Computed values

Q: What does HSE06 + spin-orbit coupling give for valence-band holes in CdBaP2O7 in P-1, No. 2 (remark: The holes are so heavy that they may hop rather than move in bands, which the calculation assumes)?
A: The peak τ-scaled power factor σS²/τ at 300 K is 7.6 ×10¹⁰ W/(m K² s), the peak τ-scaled power factor σS²/τ at 600 K is 9.5 ×10¹⁰ W/(m K² s) and the peak τ-scaled power factor σS²/τ at 900 K is 10 ×10¹⁰ W/(m K² s).